DFT results

crystal, case, theory, remark, lowest helium ion kinetic energy that can impart the threshold recoil [eV], lowest neon ion kinetic energy that can impart the threshold recoil [eV], lowest argon ion kinetic energy that can impart the threshold recoil [eV], lowest krypton ion kinetic energy that can impart the threshold recoil [eV], lowest xenon ion kinetic energy that can impart the threshold recoil [eV], minimum electron kinetic energy needed to reach the recoil threshold [keV]
"initially bare Ru(0001), then modified (added N: 1.3 per nm²)", "recoil ejection of N from the surface, kick along the outward normal to the N atom, which has 3 N-Ru bonds to the surface and is outermost, 0.76 nm² cell at 0 K", r²SCAN molecular dynamics, "this method missed its lab check on differences between elements' cohesive energies; from the kinematics of one elastic head-on hit from behind, so not a sputtering threshold", 9.27, 6.63, 8.34, 13.1, 18.4, 39.4
hydroxylated monoclinic HfO2 (001) surface with a bridging-OH density of 7.6 nm⁻², "recoil ejection of O from the surface, kick along the outward normal to the O atom, which has 3 O-Hf bonds to the surface and lies 2.22 Å below the highest atom, 1.06 nm² cell at 0 K", r²SCAN molecular dynamics, "not checked against measurements; from the kinematics of one elastic head-on hit from behind, so not a sputtering threshold", 19.6, 12.7, 15.3, 23.2, 32.3, 84.3
rearranged form of amorphous SiO2 with OH, "recoil ejection of Si from the surface, kick along the outward normal to the Si atom and not to its ligands, which has 4 Si-O bonds to the surface or its ligands and lies 2.57 Å below the highest atom, 1.45 nm² cell at 0 K", r²SCAN molecular dynamics, "not checked against measurements; it passes close to another atom; a learned potential made the glass; from the kinematics of one elastic head-on hit from behind, so not a sputtering threshold", 67.0, 30.1, 30.2, 38.9, 50.4, 291
fully H-terminated Si(110) surface dosed with a further 9.6 H atoms per nm², "recoil ejection of H from the surface, kick along the outward normal to the H atom, which has 1 H-Si bond to the surface and is outermost, 1.25 nm² cell at 0 K", r²SCAN molecular dynamics, "this method missed its lab check on differences between elements' cohesive energies; from the kinematics of one elastic head-on hit from behind, so not a sputtering threshold", 5.96, 21.1, 39.9, 81.5, 127, 1.76
clean Pt(111) surface after addition of 1.2 Cl/nm², "recoil ejection of Cl from the surface, kick along the outward normal to the Cl atom, which has 3 Cl-Pt bonds to the surface and is outermost, 0.80 nm² cell at 0 K", r²SCAN molecular dynamics, "this method missed its lab check on differences between elements' cohesive energies; r2SCAN probably overstates the slab's magnetism; from the kinematics of one elastic head-on hit from behind, so not a sputtering threshold", 8.10, 3.19, 2.96, 3.53, 4.41, 45.7
initially bare TiN(100) surface with N replaced by 3 F (1.4 per nm²), "recoil ejection of F from the surface, kick along the outward normal to the F atom, which has 5 F-Ti bonds to the surface and lies 2.01 Å below the highest atom, 0.71 nm² cell at 0 K", r²SCAN molecular dynamics, "not checked against measurements; the fragment may still share charge with the slab where its flight was stopped; from the kinematics of one elastic head-on hit from behind, so not a sputtering threshold", 17.1, 9.86, 11.3, 16.3, 22.3, 79.2